Relaxed structures from a DFT study of these cases:
- the reaction Sc* + CH3CN(g) → Sc(CH3CN)* at a top Sc atom (originally bonded to 5 F) on ScF3(100) at its fivefold site
- the reaction Sc(CH3CN)* + 3 F* → Sc vacancy + ScF3(CH3CN)(g) at a top Sc atom (originally bonded to 5 F) on ScF3(100) at its fivefold site
- the reaction Sc* + 3 F* → Sc vacancy + ScF3(g) at a top Sc atom (originally bonded to 5 F) on ScF3(100) at its fivefold site
- the reaction Sc* + 3 F* + CH3CN(g) → Sc vacancy + ScF3(CH3CN)(g) at a top Sc atom (originally bonded to 5 F) on ScF3(100) at its fivefold site
- the etch reaction ScF3(s) + CH3CN(g) → ScF3(CH3CN)(g) of bulk ScF3 (Pm-3m)
- a top Sc atom (originally bonded to 5 F) carrying 1 CH3CN on ScF3(100) at its fivefold site

They can include metastable forms and reference structures, such as a clean host or a free molecule. Learned potentials proposed many of the starting structures, and made any amorphous part.

A slab (2 C, 90 F, 3 H, 1 N and 30 Sc atoms), relaxed in r2SCAN+rVV10 with the first 35 atoms held:
126
Lattice="12.7155 0 0 0 12.7155 0 0 0 32.5" pbc="T T F"
F 8.837 1.39 6.002
F 1.21 3.934 6.002
F 6.298 6.477 6
F 11.379 9.02 6.001
F 3.749 11.561 6.002
Sc 8.912 1.263 7.825
Sc 1.282 3.806 7.824
Sc 6.368 6.349 7.822
Sc 11.455 8.892 7.823
Sc 3.825 11.435 7.824
F 10.866 0.598 7.906
F 0.639 1.844 7.917
F 3.237 3.141 7.907
F 5.725 4.387 7.915
F 8.323 5.684 7.906
F 10.812 6.931 7.918
F 0.694 8.227 7.903
F 3.183 9.474 7.919
F 5.78 10.771 7.904
F 8.268 12.017 7.918
F 4.487 0.663 8.087
F 6.963 1.904 8.101
F 9.573 3.205 8.089
F 12.049 4.447 8.099
F 1.943 5.748 8.091
F 4.419 6.989 8.096
F 7.029 8.292 8.088
F 9.506 9.533 8.1
F 12.117 10.835 8.087
F 1.877 12.076 8.102
Sc 0.005 0.001 8.293
Sc 5.091 2.544 8.293
Sc 10.177 5.087 8.293
Sc 2.548 7.63 8.292
Sc 7.634 10.173 8.293
F 8.978 1.147 9.995
F 1.342 3.698 9.973
F 6.427 6.219 9.971
F 11.53 8.785 9.962
F 3.907 11.317 9.974
F 12.631 0.133 10.208
F 5.01 2.69 10.206
F 10.095 5.225 10.206
F 2.466 7.762 10.209
F 7.546 10.329 10.206
Sc 1.278 3.803 11.926
Sc 6.365 6.349 11.923
F 6.955 8.276 11.938
Sc 11.45 8.888 11.911
Sc 3.823 11.435 11.925
F 1.895 12.024 11.942
F 4.413 0.648 12.005
Sc 8.909 1.259 11.97
F 6.969 1.854 11.982
F 9.512 3.195 11.997
F 12.067 4.402 11.993
F 1.868 5.734 12.018
F 4.432 6.939 11.988
F 9.519 9.485 11.972
F 12.049 10.815 12.012
F 10.832 0.66 12.242
F 0.691 1.887 12.191
F 3.191 3.22 12.194
F 5.775 4.44 12.221
F 8.276 5.761 12.22
F 10.863 6.977 12.164
F 0.649 8.303 12.214
F 3.233 9.519 12.203
F 5.732 10.845 12.233
F 8.317 12.048 12.232
Sc 5.095 2.535 12.266
Sc 10.179 5.075 12.267
Sc 2.55 7.62 12.269
Sc 7.632 10.155 12.262
Sc 0.014 12.701 12.265
F 8.805 1.445 13.99
F 1.192 3.914 13.998
F 6.288 6.553 13.991
F 11.342 9.003 13.971
F 3.701 11.585 13.998
F 5.097 2.443 14.221
F 10.271 5.028 14.223
F 2.621 7.507 14.227
F 7.644 9.908 14.212
F 0.209 12.56 14.217
F 10.826 0.616 15.833
F 8.256 12.056 15.828
Sc 1.271 3.811 15.912
Sc 6.362 6.384 15.903
Sc 11.437 8.884 15.878
Sc 3.793 11.459 15.911
Sc 8.907 1.251 15.961
F 3.139 3.186 16.136
F 5.747 4.507 16.113
F 8.232 5.748 16.094
F 0.597 8.253 16.078
F 3.189 9.573 16.11
F 0.678 1.926 16.191
F 7.019 1.877 16.199
F 9.549 3.135 16.188
F 10.845 7.018 16.162
F 12.082 10.725 16.25
F 5.66 10.799 16.165
F 4.43 0.584 16.279
F 12.14 4.415 16.311
F 1.906 5.659 16.281
F 4.503 6.976 16.301
F 9.586 9.492 16.265
Sc 7.635 10.186 16.323
Sc 12.694 12.701 16.329
Sc 5.104 2.546 16.36
Sc 10.172 5.062 16.365
Sc 2.545 7.623 16.364
F 6.978 8.219 16.385
F 1.951 12.045 16.392
N 9.138 0.788 18.134
F 12.388 0.033 18.16
F 5.055 2.648 18.192
F 10.079 5.161 18.197
F 2.451 7.761 18.192
F 7.76 10.467 18.155
C 9.47 0.118 19.007
H 9.358 11.03 19.984
H 10.97 11.824 19.979
C 9.893 11.977 20.075
H 9.669 12.438 21.037

A slab (2 C, 90 F, 3 H, 1 N and 30 Sc atoms), relaxed in r2SCAN+rVV10 with the first 35 atoms held:
126
Lattice="12.7155 0 0 0 12.7155 0 0 0 32.5" pbc="T T F"
F 8.837 1.39 6.002
F 1.21 3.934 6.002
F 6.298 6.477 6
F 11.379 9.02 6.001
F 3.749 11.561 6.002
Sc 8.912 1.263 7.825
Sc 1.282 3.806 7.824
Sc 6.368 6.349 7.822
Sc 11.455 8.892 7.823
Sc 3.825 11.435 7.824
F 10.866 0.598 7.906
F 0.639 1.844 7.917
F 3.237 3.141 7.907
F 5.725 4.387 7.915
F 8.323 5.684 7.906
F 10.812 6.931 7.918
F 0.694 8.227 7.903
F 3.183 9.474 7.919
F 5.78 10.771 7.904
F 8.268 12.017 7.918
F 4.487 0.663 8.087
F 6.963 1.904 8.101
F 9.573 3.205 8.089
F 12.049 4.447 8.099
F 1.943 5.748 8.091
F 4.419 6.989 8.096
F 7.029 8.292 8.088
F 9.506 9.533 8.1
F 12.117 10.835 8.087
F 1.877 12.076 8.102
Sc 0.005 0.001 8.293
Sc 5.091 2.544 8.293
Sc 10.177 5.087 8.293
Sc 2.548 7.63 8.292
Sc 7.634 10.173 8.293
F 8.994 1.181 9.988
F 1.339 3.691 9.965
F 6.426 6.234 9.973
F 11.531 8.815 9.973
F 3.906 11.317 9.974
F 12.625 0.127 10.21
F 5.005 2.686 10.205
F 10.092 5.179 10.209
F 2.478 7.772 10.209
F 7.539 10.285 10.207
Sc 1.285 3.808 11.915
Sc 6.37 6.349 11.925
Sc 11.453 8.896 11.927
Sc 3.822 11.438 11.926
F 1.904 12.059 11.932
F 4.449 0.639 12.007
Sc 8.912 1.262 11.962
F 6.986 1.899 11.965
F 12.08 4.428 12.004
F 1.903 5.732 11.985
F 4.449 6.974 12.007
F 6.988 8.266 11.993
F 9.533 9.515 12.006
F 9.546 3.187 12.094
F 10.841 6.99 12.103
F 12.073 10.812 12.053
F 8.293 12.057 12.145
F 10.829 0.646 12.243
F 0.668 1.905 12.202
F 3.186 3.192 12.185
F 5.746 4.45 12.206
F 8.274 5.731 12.204
F 0.645 8.283 12.215
F 3.206 9.532 12.21
F 5.72 10.819 12.234
Sc 5.1 2.536 12.266
Sc 10.187 5.088 12.272
Sc 2.552 7.624 12.269
Sc 7.633 10.163 12.27
Sc 0.018 12.71 12.27
F 8.745 1.31 13.979
F 1.233 3.96 13.978
F 6.319 6.494 13.998
F 11.348 8.935 14.008
F 3.683 11.598 13.996
F 5.104 2.448 14.223
F 10.304 5.191 14.23
F 2.611 7.496 14.227
F 7.664 10.019 14.225
F 0.215 12.553 14.219
F 10.821 0.598 15.821
Sc 8.916 1.261 15.948
F 9.555 3.173 15.911
Sc 1.292 3.816 15.885
Sc 6.366 6.37 15.911
Sc 11.43 8.883 15.925
Sc 3.786 11.46 15.909
F 8.281 12.079 16.044
F 0.687 1.933 16.098
F 5.756 4.494 16.124
F 0.594 8.249 16.095
F 3.184 9.572 16.102
F 5.651 10.809 16.137
F 7.03 1.888 16.201
F 3.151 3.188 16.15
F 8.242 5.753 16.197
F 4.422 0.586 16.283
F 12.156 4.424 16.273
F 1.914 5.659 16.294
F 4.507 6.965 16.293
F 6.974 8.213 16.312
F 9.574 9.492 16.267
F 12.078 10.728 16.311
Sc 12.694 12.712 16.33
Sc 5.112 2.537 16.367
Sc 10.183 5.048 16.355
F 10.841 7.025 16.352
Sc 2.548 7.623 16.364
Sc 7.62 10.182 16.366
F 1.944 12.041 16.409
F 12.431 0.269 18.146
N 9.316 1.41 18.138
F 5.083 2.649 18.201
F 10.126 4.767 18.187
F 2.469 7.752 18.194
F 7.611 10.309 18.198
C 9.869 1.739 19.089
H 11.462 2.681 19.994
C 10.555 2.15 20.279
H 10.818 1.271 20.868
H 9.914 2.816 20.855

A slab (2 C, 90 F, 3 H, 1 N and 30 Sc atoms), relaxed in r2SCAN+rVV10 with the first 35 atoms held:
126
Lattice="12.7155 0 0 0 12.7155 0 0 0 32.5" pbc="T T F"
F 8.837 1.39 6.002
F 1.21 3.934 6.002
F 6.298 6.477 6
F 11.379 9.02 6.001
F 3.749 11.561 6.002
Sc 8.912 1.263 7.825
Sc 1.282 3.806 7.824
Sc 6.368 6.349 7.822
Sc 11.455 8.892 7.823
Sc 3.825 11.435 7.824
F 10.866 0.598 7.906
F 0.639 1.844 7.917
F 3.237 3.141 7.907
F 5.725 4.387 7.915
F 8.323 5.684 7.906
F 10.812 6.931 7.918
F 0.694 8.227 7.903
F 3.183 9.474 7.919
F 5.78 10.771 7.904
F 8.268 12.017 7.918
F 4.487 0.663 8.087
F 6.963 1.904 8.101
F 9.573 3.205 8.089
F 12.049 4.447 8.099
F 1.943 5.748 8.091
F 4.419 6.989 8.096
F 7.029 8.292 8.088
F 9.506 9.533 8.1
F 12.117 10.835 8.087
F 1.877 12.076 8.102
Sc 0.005 0.001 8.293
Sc 5.091 2.544 8.293
Sc 10.177 5.087 8.293
Sc 2.548 7.63 8.292
Sc 7.634 10.173 8.293
F 8.969 1.153 9.998
F 1.378 3.694 9.975
F 6.417 6.237 9.981
F 11.527 8.789 9.979
F 3.893 11.317 9.977
F 12.633 0.111 10.211
F 4.987 2.691 10.205
F 10.087 5.26 10.192
F 2.437 7.765 10.206
F 7.573 10.327 10.207
F 12.087 4.499 11.83
Sc 1.263 3.816 11.926
F 4.454 7.032 11.907
Sc 11.466 8.887 11.93
Sc 3.829 11.439 11.93
F 4.485 0.628 11.986
Sc 8.901 1.265 11.97
F 6.988 1.935 11.995
F 9.591 3.174 11.985
Sc 6.363 6.355 11.955
F 7.066 8.253 11.964
F 9.573 9.58 12.015
F 1.924 12.11 11.981
F 1.947 5.711 12.054
F 8.256 5.651 12.132
F 12.135 10.789 12.064
F 10.8 0.586 12.235
F 0.599 1.925 12.18
F 3.143 3.15 12.233
F 5.692 4.461 12.216
Sc 10.183 5.079 12.214
F 10.769 7.008 12.196
F 0.636 8.218 12.215
F 3.154 9.556 12.209
F 5.717 10.767 12.213
F 8.241 12.088 12.238
Sc 5.078 2.545 12.258
Sc 2.57 7.623 12.265
Sc 7.646 10.158 12.261
Sc 0.012 12.713 12.269
F 8.828 1.491 14.003
F 1.034 3.951 14.01
F 6.163 6.575 13.984
F 11.427 8.924 14.009
F 3.764 11.592 14.01
F 10.653 4.864 14.144
F 5.062 2.413 14.209
F 2.699 7.514 14.226
F 7.694 9.973 14.213
F 0.187 12.635 14.228
F 8.463 5.879 14.81
F 10.823 0.691 15.894
Sc 1.14 3.891 15.928
Sc 6.705 6.293 15.871
Sc 11.564 8.875 15.914
Sc 3.848 11.472 15.924
F 8.318 12.084 15.864
Sc 8.88 1.29 15.969
F 5.942 4.449 15.99
Sc 9.942 5.186 16.007
F 3.05 3.249 16.084
F 3.278 9.572 16.136
F 6.978 1.853 16.202
F 9.453 3.254 16.191
F 0.706 8.226 16.152
F 12.16 10.738 16.211
F 5.729 10.818 16.179
Sc 12.71 0.02 16.33
F 4.431 0.612 16.312
F 0.616 1.994 16.256
Sc 5.054 2.605 16.319
F 1.893 5.691 16.269
F 4.74 6.91 16.29
F 10.812 7.017 16.269
F 7.194 8.191 16.304
F 9.707 9.533 16.268
Sc 7.72 10.179 16.314
F 11.975 4.513 16.43
Sc 2.777 7.572 16.351
F 1.978 12.069 16.355
F 8.314 5.667 17.157
F 5.006 2.778 18.147
F 12.404 0.003 18.165
N 9.128 0.901 18.162
F 2.655 7.682 18.18
F 7.834 10.449 18.153
C 9.45 0.193 19.009
H 9.311 11.071 19.905
H 10.94 11.828 19.913
C 9.869 12 20.035
H 9.668 12.421 21.02

A molecule (2 C, 3 F, 3 H, 1 N and 1 Sc atoms), relaxed in r2SCAN+rVV10:
10
pbc="F F F"
Sc 0.547 -1.371 2.024
F 1.452 -2.819 1.292
F -1.126 -1.745 2.736
F 1.587 -0.184 3.004
N 0.037 -0.138 0.183
C -0.208 0.495 -0.742
C -0.514 1.289 -1.903
H -0.026 0.861 -2.779
H -1.592 1.304 -2.063
H -0.157 2.308 -1.754
